At the r2SCAN+rVV10 level, LiTlNpSe3 (Cmcm) shows a m(Np) of 3.05 μ_B.
According to r2SCAN meta-GGA, Ti8PdAu3 (P4/mmm) has an ε″ (interband, 0.5 eV) of 45, an ε″ (interband, 0.75 eV) of 42, an ε″ (interband, 1 eV) of 31, an ε″ (interband, 1.25 eV) of 31, an ε″ (interband, 1.5 eV) of 38 and an ε″ (interband, 2 eV) of 26.